Simulation summary

MoTeSe, ultrathin sheet by rSCAN -> vacuum work function 4.84 eV